First-principles data

1. bare TiN(100) versus amorphous Al2O3 with 7.2 OH per nm², initial uptake of tricarbonyl(cycloheptatriene)molybdenum with no inhibitor, precursor at 10 Pa: transition-state theory on rev-vdW-DF2//r2SCAN+rVV10 (no better than guessing on published processes) (remark: this method missed its lab check on sticking probabilities; first steps on ideal surfaces, not a film's selectivity; one patch of a glass that a learned potential made; the slab has a lower form; this approach missed its lab check on selectivity; uptake on TiN(100) may be too high) log10 of the uptake rate on TiN(100) over that on Al2O3 (350 °C) 7.6